First-principles data

a-(ZnO)₀.₅₂(GeO₂)₀.₃(SiO₂)₀.₁₈; r2SCAN+rVV10 (remark: a learned potential made the glass); volumetric mass density 4.515 g/cm³; Young's modulus 81.8 GPa; average cation coordination 4.27; average distance between bonded atoms 1.866 Å; energy of formation -1.94 eV atom⁻¹
a-Ge₃₀Te₄₅Se₂₅; r2SCAN+rVV10 (remark: a learned potential made the glass); volumetric mass density 4.965 g/cm³; Young's modulus 18.5 GPa; mean coordination 2.66; average distance between bonded atoms 2.563 Å; energy of formation -0.0367 eV atom⁻¹
amorphous Sb60S40; r2SCAN+rVV10 (remark: a learned potential made the glass); volumetric mass density 4.916 g/cm³; Young's modulus 25.1 GPa; mean coordination 2.71; average distance between bonded atoms 2.661 Å; energy of formation -0.0704 eV atom⁻¹
amorphous Sn28Ga26In26Ge20 oxide; r2SCAN+rVV10 (remark: a learned potential made the glass); volumetric mass density 5.960 g/cm³; Young's modulus 108 GPa; average cation coordination 5.24; average distance between bonded atoms 2.008 Å; energy of formation -1.82 eV atom⁻¹